DFT results

Q: What does MACE-MPA-0 (machine-learned potential) give for orthorhombic Ge3NiPd2Ti3 (Amm2) ([100] axis strained uniaxially by +3%)?
A: The lowest zone-center optical phonon frequency (negative if imaginary) is 83.38 1/cm.

Task: estimate the HSE12 result for TiNbZn2 (P4/mmm) (+2% uniaxial strain along [100], other dimensions held).
Answer: lowest zone-center optical phonon frequency (negative if imaginary) 158.1 1/cm

Task: estimate the BLYP result for trigonal Ag2PbSe2 (P-3m1).
Answer: lowest zone-center optical phonon frequency (negative if imaginary) -36.61 1/cm

Q: What does PET-OMat-S (machine-learned potential) give for Ca3S2Te (P-3m1) (-0.75% biaxial strain in the (0001) plane)?
A: The lowest zone-center optical phonon frequency (negative if imaginary) is 90.31 1/cm, the orientation-averaged phonon thermal conductivity at 300 K is 4.871 W m-1 K-1, the κ_L perpendicular to c at 300 K is 5.364 W m-1 K-1, the c-axis lattice thermal conductivity at 300 K is 3.885 W m-1 K-1 and the average κ_L at 300 K (isotopically pure) is 5.008 W m-1 K-1.

Task: estimate the PBEsol result for rhombohedral Cu2InN (R-3m).
Answer: lowest zone-center optical phonon frequency (negative if imaginary) 67.36 1/cm

Q: What does r2SCAN give for cubic NiSiTa (F-43m) ((001) biaxial strain, ε = -1%)?
A: The lowest zone-center optical phonon frequency (negative if imaginary) is 236.3 1/cm.

Q: What does PET-OMAD-S (machine-learned potential) give for Cd2AgSn (F-43m)?
A: The lowest zone-center optical phonon frequency (negative if imaginary) is 63.28 1/cm.

Q: What does PBEsol give for monoclinic Li2NaNb3O6 (Cm)?
A: The lowest zone-center optical phonon frequency (negative if imaginary) is 166.4 1/cm.